First-principles data

α-quartz GeO₂, fluorine dopant on an oxygen site complexed with a silicon dopant on a germanium site, charge state +1, C1 symmetry by DFT-r2SCAN => F–Si bond length at the defect 1.586 Å, total spin magnetic moment 0 μ_B